{"compound": "SiBr₃* on Si-terminated C54-TiSi₂(111)", "method": "rev-vdW-DF2", "shortest interfacial Si–Ti bond, adsorbate Si to surface Ti [Å]": 2.59, "d_min(Si_ads-Si_surf) [Å]": 2.87, "longest Br-Si bond length in the adsorbate [Å]": 2.34}
{"compound": "pair of bare Ru(0001) and, as its reference, amorphous SiO₂ with 4.1 OH/nm²", "system": "initial uptake of tricarbonyl(trimethylenemethane)ruthenium after the inhibitor benzotriazole (100 Pa; a layer with a one-molecule gap in each cell wherever it stays), precursor at 10 Pa", "method": "transition-state theory on rev-vdW-DF2//r2SCAN+rVV10 (no better than guessing on published processes)", "remark": "this method missed its lab check on sticking probabilities; first steps on ideal surfaces, not a film's selectivity; one patch of a glass that a learned potential made; the limits are for a further step that takes 1 s or no time; the reference surface relaxed to a lower form; the slab has a lower form; this approach missed its lab check on selectivity; uptake on Ru(0001) may be too high; uptake on SiO2 may be too low", "lower limit of log10 r_uptake(Ru(0001)) − log10 r_uptake(SiO₂) at 350 °C": 12.0, "upper bound for the uptake rate on Ru(0001) relative to that on SiO₂, as log10, at 350 °C": 14.1}
{"compound": "am-InGaZnO₄", "system": "In atom (with a share of the trapped electrons; neighbours O at 2.13, 2.15, 2.24, 2.31 and 2.52 Å; nearest metal In at 2.87 Å; 5.05 Å from the defect) at interstitial H (charge -1; as a hydroxyl; nearest metals Ga at 2.4 Å, Ga at 2.4 Å, Zn at 2.6 Å, Zn at 3.1 Å and Zn at 3.1 Å)", "method": "LAK on r2SCAN geometries", "remark": "such values missed their lab check, which had only other elements; a learned potential made the glass; metals trap two of the electrons, and in HSE06 such forms are almost never as stable as charge +1; includes a lasting rearrangement of the glass", "¹¹⁵In nuclear quadrupole coupling constant (C_Q) [MHz]": -266, "EFG tensor asymmetry": 0.26}
{"compound": "amorphous SiO₂ surface with 1.4 free OH/nm²", "system": "etch step (*O)SiF3 + HF(g) + H2O(g) → *OH + H2O(g) + SiF4(g) (HF breaking the last Si-O back bond, with H2O as the proton's relay; once the site has reacted with 2 HF), at the Si that starts bonded to F at 1.56, F at 1.57, F at 1.58 and O at 1.59 Å, whose 1.59 Å bond breaks, 1.45 nm² cell", "method": "HSE06-D3(BJ)//r2SCAN+rVV10", "remark": "not checked against measurements; one patch of a glass that a learned potential made; one site of one small amorphous model; the surface is metastable, as it has a lower form", "energy of reaction for infinitely separated reactants and products [eV]": 0.03, "reaction energy ΔE at the most favourable site found (isolated reactants to isolated products) [eV]": -0.04, "reaction energy before product desorption (relative to isolated reactants) [eV]": -0.97, "ΔE for desorbing both volatile reaction products [eV]": 1.00}
{"compound": "six-coordinate site of α-AlF₃(011̄2)", "system": "ligand transfer F* + SiHCl(CH3)2 → Cl* + SiHF(CH3)2, which hands Cl to a top Al atom (originally bonded to 6 F), 1.92 nm² cell", "method": "HSE06-D3(BJ)//r2SCAN+rVV10", "remark": "not checked against measurements", "E_ads before reaction (negative = bound) [eV]": -1.04, "reaction energy at infinite separation of both reactants and products [eV]": -0.05, "ΔE from separated reactants to adsorbed products, prior to desorption [eV]": -1.51, "product desorption energy [eV]": 1.46}
{"compound": "wurtzite AlN with Sc on 41.7% of the cation sites, with the dopants filling adjacent basal planes in turn", "system": "stress-free, Al28Sc20N48 cell, uniform polarization reversal through the layered hexagonal structure", "method": "DFT-r2SCAN", "remark": "the same calculation in r2SCAN+rVV10 missed its lab check; real films switch at far lower fields", "homogeneous-switching coercive field from the path's steepest slope, forward [MV/cm]": 12.2, "intrinsic E_c from the steepest slope of the path (backward) [MV/cm]": 12.2}
{"compound": "an isolated pair of neutral B and Br atoms", "system": "lowest electronic state found, spin-unrestricted", "method": "scalar-relativistic r2SCAN", "number of unpaired electrons (n_α − n_β) at r = 1.5 Å": 0.00, "number of unpaired electrons (n_α − n_β) at r = 1.6 Å": 0.00}
{"compound": "two-atom system of uncharged B and Te in free space", "system": "lowest electronic state found, relative to the separate atoms", "method": "scalar-relativistic ωB97M-V", "remark": "not checked against measurements", "pair potential V(r) at r = 0.15 Å [eV]": 8597.4, "pair potential V(r) at r = 0.2 Å [eV]": 5050.1, "pair potential V(r) at r = 0.25 Å [eV]": 3165.2, "pair potential V(r) at r = 0.3 Å [eV]": 2084.5, "pair potential V(r) at r = 0.35 Å [eV]": 1442.7, "pair potential V(r) at r = 0.4 Å [eV]": 1041.8}
{"compound": "adsorbed NH₃ on the Si₀.₅Ge₀.₅(100)-2×1 surface with singly Cl-terminated dimers (one Cl per dimer atom)", "system": "coverage 0.82 per nm², intact", "method": "r2SCAN+rVV10", "remark": "one random arrangement of the alloy", "closest bonding distance of adsorbate N to surface Si [Å]": 2.08, "shortest H-bond distance r(H···Cl), adsorbate N-H donor [Å]": 2.45, "largest change in d(N–H) from the free to the adsorbed molecule [Å]": 0.010}
{"compound": "Al₃Li", "space_group": "No. 221", "system": "interstitial Al (Alᵢ), having pushed one Li off its site", "method": "RPBE + dilute-defect thermodynamics", "remark": "not checked against measurements; defects are too plentiful for the dilute model", "effective E_f of the defect in stoichiometric material at low T [eV]": 2.20}
{"compound": "the reaction Ti(NH2)F4* → Ti(HF)(NH)F3* on N/Ti-terminated TiN(100)", "method": "rev-vdW-DF2", "remark": "this method puts whole depositions too far uphill", "ΔE_rxn (species adsorbed separately) [eV]": 1.62}
{"compound": "wurtzite GaN", "space_group": "P63mc", "system": "interstitial Mg, charge +2, no free-carrier scattering, averaged over directions", "method": "HSE06 (partly with r2SCAN force constants) + T-matrix and Boltzmann transport", "remark": "the same calculation in r2SCAN missed its lab check on dopants that give free carriers; the defect's scattering is probably a little low", "defect density required to reduce the lattice thermal conductivity by 10% at 300 K [cm⁻³]": 6e+18, "defect density required to reduce the lattice thermal conductivity by 50% at 300 K [cm⁻³]": 1.2e+20}
{"compound": "gaseous MoCl2(NCMe)", "system": "name: (acetonitrile)dichloromolybdenum", "method": "ωB97X-D3(BJ)", "energy of zero-point vibrations [eV]": 1.360}
{"compound": "SiHCl3 adsorbed on Si(100)-(2×1), with one OH and one H on each dimer, and every OH on the same side of the row", "system": "coverage 0.85 per nm², intact", "method": "rev-vdW-DF2//r2SCAN+rVV10", "remark": "not checked against measurements; at best metastable, as a reacted form is lower in r2SCAN+rVV10", "adsorption energy (negative if bound) [eV]": -0.40}
{"compound": "gas-phase reaction Al(CH3)3 + HOSiH2OSiH2OH → Al(OSiH2OSiH2OH)(CH3)2 + CH4", "system": "second reactant: a molecular model of a pair of neighbouring silanols; surface modeled: silica", "method": "ωB97X-D3(BJ)", "remark": "the new group bends back onto the metal, which a surface may not allow", "Δ_rS(298 K, 1 bar) [J/(mol K)]": -64.1, "zero-point energy correction to the reaction enthalpy [kJ mol⁻¹]": 6.3}
{"compound": "Cl on O's site in amorphous In-Ga oxide (In:Ga = 1:2)", "system": "at an O site originally bonded to Ga at 1.86 Å, Ga at 1.87 Å, Ga at 2.06 Å, Fermi level at the conduction band minimum, against ½Cl2 and ½O2", "method": "DFT-r2SCAN", "remark": "a learned potential made the glass; not checked against measurements; one site in one model; in a larger cell the conduction band may take its electrons; includes a lasting rearrangement of the glass", "E_f (q = -1) [eV]": 3.13}
{"compound": "NbPdSi", "space_group": "No. 62", "system": "r2SCAN structure, axes b < a < c", "method": "DFT-r2SCAN", "⟨v_F⟩ [×10⁵ m/s]": 3.04}
{"compound": "gaseous CoF(NH2)⁺", "system": "quintet, cation of: amidofluorocobalt", "method": "ωB97M-V//ωB97X-D3(BJ)", "remark": "the triplet is spin-contaminated, so the true gap may differ much; a ground state's spin is unsure", "spin-state splitting E_triplet − E_quintet (no ZPE) [eV]": 0.01}
{"compound": "bare Cu(111)", "system": "H2 adsorbed on a full inhibitor layer of pivalic acid (bound by tBuCOOH → C5H9O2* + ½ H2; 3.4 per nm²), 1.48 nm² cell, gas at 10 Pa", "method": "transition-state theory on rev-vdW-DF2//r2SCAN+rVV10", "remark": "r2SCAN+rVV10 missed its lab check on layers' densities and losses", "log10 of the equilibrium fractional coverage by the intact molecule at 250 °C, ignoring reactions": -8.8}
{"compound": "amorphous phase of In-Ga-Zn-O with 1:1:2 cation stoichiometry", "system": "Zn atom (neighbours O at 1.92, 1.97 and 2.04 Å; H at 1.67 Å; nearest metal In at 3.07 Å; 1.67 Å from the defect) at an O vacancy holding one H (charge -1; as H on metal; the missing O was bonded to 3 In and 1 Zn; nearest metals Zn at 1.9 Å, In at 2.2 Å, In at 2.6 Å, In at 3.1 Å and Zn at 3.7 Å)", "method": "LAK ΔSCF on r2SCAN geometries", "remark": "not checked against measurements; a learned potential made the glass; metals trap two of the electrons, and in HSE06 such forms are almost never as stable as charge +1; includes a lasting rearrangement of the glass; without the cell's charged background, about 0.2 eV higher per unit of positive charge", "Zn 2p BE shift vs. mean Zn BE of the defect-free film [eV]": 0.28}
{"compound": "the reaction HCl* → Cl* + H* on Ir(111) precovered with 5.8 CO per nm²", "system": "1.03 nm² cell", "method": "harmonic transition-state theory on RPBE//rev-vdW-DF2", "remark": "any barrier to entering the layer is left out", "log10 of the reactive sticking coefficient at 300 °C, neglecting site blocking by the layer": -5.9}
{"compound": "calcium-doped HfO₂ in the polar Pca2_1 phase, Ca on 3.12% of cation sites with compensating V_O on 1.56% of O sites", "system": "clamped to the polar phase's (001) plane at +2% biaxial strain, in its own lowest orientation, one quasi-random Hf31CaO63 cell", "method": "DFT (LDA)", "remark": "not checked against measurements", "pseudocubic lattice parameter, shortest axis [Å]": 4.919, "intermediate pseudocubic lattice parameter [Å]": 5.080, "longest pseudocubic axis [Å]": 5.289}
{"compound": "dissociation of adsorbed SiF₃I into SiF₃* and I* on Si-terminated t-WSi₂(112) (tetragonal)", "method": "harmonic transition-state theory on RPBE//rev-vdW-DF2", "remark": "the reactant is unbound in this method, so this means little", "log10(k_1/s⁻¹), forward step, T = 200 °C": 8.0, "log10(k_1/s⁻¹), forward step, T = 300 °C": 8.7, "log10(k_1/s⁻¹), forward step, T = 400 °C": 9.3}
{"compound": "gas-phase dissociation SiH(NEt2) → Si(NEt2) + H", "method": "ωB97M-V//ωB97X-D3(BJ)", "remark": "not checked against measurements", "bond dissociation energy (BDE) at 0 K [eV]": 3.27}